Within rev-vdW-DF2 on r2SCAN+rVV10 geometries, one Ir atom on free-standing monolayer 1H-MoSe2 with O in place of one Se of the upper face (remark: not checked against measurements; a trap on the path costs more to leave; from below, a trap on the path costs more to leave) is found to have a through-sheet diffusion barrier from above, starting at the landing site of 0.77 eV and an E_a for penetration of the sheet from below, from the landing site of 1.11 eV.

Within DD-PBE0 on HSE06 geometries, a substitutional N impurity at the C site paired with a substitutional P impurity at the C site in 4H-SiC in P6_3mc (4H polytype, charge +1, spin 1/2, on the hexagonal site of C and the hexagonal site of C, about C1 symmetry, nucleus: N with 4 Si at 1.88 to 1.90 Å, part of the defect, 1.88 Å from the atom with the most spin) (remark: sensitive to the k-mesh) is found to have a ¹⁴N isotropic hyperfine coupling constant of 52.1 MHz, a ¹⁴N dipolar HFCC A_dip (A∥ = A_iso + 2A_dip) of 1.31 MHz, a quadrupolar coupling constant C_Q for nitrogen-14 of -0.75 MHz and a spin-up minus spin-down electron count in the atom's Voronoi cell of 0.052 electrons.

the gas-phase dissociation nBuNH2 → NH2CH2CH2 + C2H5 (parent molecule: butylamine) was studied in PBE0-D3(BJ)//ωB97X-D3(BJ) (remark: not checked against measurements), where its 0 K bond dissociation energy equals 3.59 eV.

Within HSE06 on r2SCAN+rVV10 geometries, polar orthorhombic (Pca21) HfO2 with uncompensated vacancies on 3.12% of the O sites ((001) film at 0% biaxial strain, Hf32O62 cell, uniform polarization reversal with oxygen crossing the cation planes, through Pbcm) (remark: not checked against measurements) is found to have a switching barrier E_b of 183.2 meV per formula unit.

Within r2SCAN-D4//ωB97X-D3(BJ), gaseous YCl3(CO) (name: carbonyltrichloroyttrium) (remark: not checked against measurements) is found to have a vertical ionization energy of 10.43 eV, an IP_ad of 10.15 eV, a VEA of 1.12 eV, an adiabatic EA of 2.06 eV and an E(neutral) − E(anion) at the anion's equilibrium geometry of 2.74 eV.

A surface Mo atom (bonded to 2 O and 10 Mo, and to Cl of the adsorbate; 1.1 Å below the adsorbate-free surface's top heavy atom; one of 2 alike) beside the adsorbed product of the step HfCl4 → HfCl3* + Cl* on Mo(110), with half a layer of O in threefold hollows (2×1) (coverage 0.89 per nm²) was studied in r2SCAN on r2SCAN+rVV10 geometries (remark: the product may have lower forms), where its net Bader charge of the molybdenum atom in the ground state equals 0.68 e, its Q_Bader of Mo (final state, incl. core-hole charge) equals 0.21 e and its difference between the highest and lowest initial-state Mo 3d5/2 shifts of like atoms equals 0.14 eV.

Within scalar-relativistic r2SCAN, a single gas-phase pair of neutral Fe and Os atoms (zero of energy at infinitely separated atoms, lowest electronic state obtained) (remark: not checked against measurements; lacks spin-orbit coupling, which matters here) is found to have a V(r = 1.6 Å) of 2.288 eV, a V(r = 1.8 Å) of -1.185 eV and a V(r = 2 Å) of -2.657 eV.

Within r2SCAN+rVV10 on rev-vdW-DF2 geometries, an ordered monolayer of the phosphonic acid C11H25O4P (R-PO(OH)2 → RPO3H* + H*, R = 11-hydroxyundecyl, H* on a surface anion) on pristine Cu2O(111) (surface density 3.23 molecules per nm², 1 in each cell) (remark: not checked against measurements; a non-stoichiometric surface may be more stable; includes a rearrangement of the surface) is found to have an energy change per molecule on reaction of the gas with the uncoated surface (negative if energy is released) of -3.18 eV.

A substitutional Cu impurity at the In site in bixbyite In2O3 in Ia-3 (charge +1, spin 3/2, on the In site with 6 O at a mean 2.18 Å, about C1 symmetry, nucleus: Cu with 6 O at 1.99 to 2.08 Å, part of the defect and with the most spin) was studied in HSE06 (remark: transition-metal guests' couplings missed their lab check; the ground state is unsure; the orbital term is left out, and may be large), where its ⁶³Cu anisotropic HFCC T with A∥ = A_iso + 2T equals -14.9 MHz.

Within PBEsol, P6_3mc ZnO (stress-free, uniform polarization reversal through the layered hexagonal structure) (remark: the same calculation in r2SCAN+rVV10 missed its lab check; real films switch at far lower fields) is found to have an intrinsic coercive field for forward switching, from the steepest slope of the energy path of 19.4 MV/cm and an E_c (intrinsic, max. path slope, backward) of 20.2 MV/cm.

the reaction SiH2N(CH3)2* → SiHN(CH3)2* + H* on Si-terminated Mo3Si(110) was studied in optB88-vdW//rev-vdW-DF2 (remark: the same calculation in rev-vdW-DF2 missed its lab check; the top lies below the separated reactants or products), where its transition-state energy relative to the adsorbed reactant equals 0.32 eV.

The reaction O-H* + O-Si(OEt)3* → (O)2Si(OEt)2* + EtOH (later ligand exchange; following O-H* + Si(OEt)4 → O-Si(OEt)3* + EtOH; the grafted Si is bonded to one O of the surface) on α-phase Al2O3(0001) surface after hydroxylation, with an areal density of bridging OH of 15.3 nm⁻² (1.37 nm² surface cell) was studied in ωB97M-V//r2SCAN+rVV10 (remark: not checked against measurements), where its reaction energy including product desorption equals 1.11 eV, its overall reaction energy to separated products, best site found equals 1.04 eV, its reaction energy to the adsorbed products, before desorption equals 0.38 eV and its desorption energy of the gaseous product equals 0.73 eV.